{"formula": "Cl4F2Rb2Sn", "sg": "C2/m", "xc": "r2SCAN with spin–orbit coupling", "hole-band spin splitting [meV]": 0.00, "α (VB spin splitting) [eV Å]": 0.00, "CB spin splitting [meV]": 0.00, "CB spin-splitting coefficient α [eV Å]": 0.00}
{"formula": "Br6Cs2LiTl", "sg": "Fm-3m", "xc": "r2SCAN with spin–orbit coupling", "hole-band spin splitting [meV]": 0.00, "α (VB spin splitting) [eV Å]": 0.00, "CB spin splitting [meV]": 0.00, "CB spin-splitting coefficient α [eV Å]": 0.00}
{"formula": "CuZn2AlS4", "sg": "I-42m", "xc": "r2SCAN with spin–orbit coupling", "hole-band spin splitting [meV]": 0.00, "CB spin splitting [meV]": 0.00}
{"formula": "pyrite-type Se2Zn", "xc": "r2SCAN with spin–orbit coupling", "hole-band spin splitting [meV]": 0.00, "α (VB spin splitting) [eV Å]": 0.00, "CB spin splitting [meV]": 0.00, "CB spin-splitting coefficient α [eV Å]": 0.00}
{"formula": "C13H16O4S2", "sg": "P21", "xc": "r2SCAN with spin–orbit coupling", "hole-band spin splitting [meV]": 1, "CB spin splitting [meV]": 0.00}
{"formula": "Bi4Hf2Ni4Zr", "sg": "I-42m", "xc": "r2SCAN with spin–orbit coupling", "hole-band spin splitting [meV]": 31, "α (VB spin splitting) [eV Å]": 0.52, "CB spin splitting [meV]": 0.00}
{"formula": "AsBaNa3Sb2Sr2", "sg": "Amm2", "xc": "r2SCAN with spin–orbit coupling", "hole-band spin splitting [meV]": 0.00, "α (VB spin splitting) [eV Å]": 0.16, "CB spin splitting [meV]": 0.00}
{"formula": "C2NaO6Rh", "sg": "R-3", "xc": "r2SCAN with spin–orbit coupling", "hole-band spin splitting [meV]": 0.00, "α (VB spin splitting) [eV Å]": 0.00, "CB spin splitting [meV]": 0.00, "CB spin-splitting coefficient α [eV Å]": 0.00}
{"formula": "RaBi2O4", "sg": "C2/m", "xc": "r2SCAN with spin–orbit coupling", "hole-band spin splitting [meV]": 0.00, "α (VB spin splitting) [eV Å]": 0.00, "CB spin splitting [meV]": 0.00, "CB spin-splitting coefficient α [eV Å]": 0.00}
{"formula": "Sr2AgSb", "sg": "Fm-3m", "xc": "r2SCAN with spin–orbit coupling", "hole-band spin splitting [meV]": 0.00, "α (VB spin splitting) [eV Å]": 0.00, "CB spin splitting [meV]": 0.00, "CB spin-splitting coefficient α [eV Å]": 0.00}
{"formula": "C18H18N4O8S2Zn", "sg": "P-1", "xc": "r2SCAN with spin–orbit coupling", "hole-band spin splitting [meV]": 0.00, "α (VB spin splitting) [eV Å]": 0.00, "CB spin splitting [meV]": 0.00, "CB spin-splitting coefficient α [eV Å]": 0.00}
{"formula": "Cl4Cs2S", "sg": "I4/mmm", "xc": "r2SCAN with spin–orbit coupling", "hole-band spin splitting [meV]": 0.00, "α (VB spin splitting) [eV Å]": 0.00, "CB spin splitting [meV]": 0.00, "CB spin-splitting coefficient α [eV Å]": 0.00}
{"formula": "RbTl2LaCl6", "sg": "R3", "xc": "r2SCAN with spin–orbit coupling", "hole-band spin splitting [meV]": 0.00, "CB spin splitting [meV]": 120, "CB spin-splitting coefficient α [eV Å]": 0.53}
{"formula": "C18H20N2O6S2", "sg": "C2", "xc": "r2SCAN with spin–orbit coupling", "hole-band spin splitting [meV]": 0.00, "CB spin splitting [meV]": 0.00}
{"formula": "As2K2Ni", "sg": "Cmcm", "xc": "r2SCAN with spin–orbit coupling", "hole-band spin splitting [meV]": 0.00, "α (VB spin splitting) [eV Å]": 0.00, "CB spin splitting [meV]": 0.00, "CB spin-splitting coefficient α [eV Å]": 0.00}
{"formula": "Br2Pd2S", "sg": "I4_1/amd", "xc": "r2SCAN with spin–orbit coupling", "hole-band spin splitting [meV]": 0.00, "α (VB spin splitting) [eV Å]": 0.00, "CB spin splitting [meV]": 0.00, "CB spin-splitting coefficient α [eV Å]": 0.00}
{"formula": "KTP-type AgO5PTi", "xc": "r2SCAN with spin–orbit coupling", "hole-band spin splitting [meV]": 26, "α (VB spin splitting) [eV Å]": 0.20, "CB spin splitting [meV]": 0.00}
{"formula": "Na2AgPaS4", "sg": "P2/m", "xc": "r2SCAN with spin–orbit coupling", "hole-band spin splitting [meV]": 0.00, "α (VB spin splitting) [eV Å]": 0.00, "CB spin splitting [meV]": 0.00, "CB spin-splitting coefficient α [eV Å]": 0.00}
{"formula": "C11H10Br2O3", "sg": "P2_1", "xc": "r2SCAN with spin–orbit coupling", "hole-band spin splitting [meV]": 4, "CB spin splitting [meV]": 0.00}
{"formula": "Cs6S6U", "sg": "R-3", "xc": "r2SCAN with spin–orbit coupling", "hole-band spin splitting [meV]": 0.00, "α (VB spin splitting) [eV Å]": 0.00, "CB spin splitting [meV]": 0.00, "CB spin-splitting coefficient α [eV Å]": 0.00}
{"formula": "Cs2NaInBi2", "sg": "Ibam", "xc": "r2SCAN with spin–orbit coupling", "hole-band spin splitting [meV]": 0.00, "α (VB spin splitting) [eV Å]": 0.00, "CB spin splitting [meV]": 0.00, "CB spin-splitting coefficient α [eV Å]": 0.00}
{"formula": "InNbO6Sr2", "sg": "C2/m", "xc": "r2SCAN with spin–orbit coupling", "hole-band spin splitting [meV]": 0.00, "α (VB spin splitting) [eV Å]": 0.00, "CB spin splitting [meV]": 0.00, "CB spin-splitting coefficient α [eV Å]": 0.00}
{"formula": "HfO6SnSr2", "sg": "P2_1/c", "xc": "r2SCAN with spin–orbit coupling", "hole-band spin splitting [meV]": 0.00, "α (VB spin splitting) [eV Å]": 0.00, "CB spin splitting [meV]": 0.00, "CB spin-splitting coefficient α [eV Å]": 0.00}
{"formula": "C20H18S2", "sg": "Cmc2_1", "xc": "r2SCAN with spin–orbit coupling", "hole-band spin splitting [meV]": 1, "CB spin splitting [meV]": 0.00}